Computed values

formula & system & theory & remark & quadrupole coupling C_Q of ⁷¹Ga [MHz] & field-gradient asymmetry η \\
\hline
InGaZnO$_4$ in a low-density amorphous state at 5.53 g/cm³ & Ga atom (bonded to 4 O; 3.15 Å from the defect) at an O vacancy (charge 0; the missing O was bonded to 2 In, 1 Ga and 1 Zn; nearest metals Ga at 1.4 Å, Zn at 1.6 Å, In at 2.5 Å, In at 2.9 Å and Ga at 3.1 Å) & r²SCAN & such values missed their lab check; a learned potential made the glass; the sign means little, as η is near 1 & -25.5 & 0.92 \\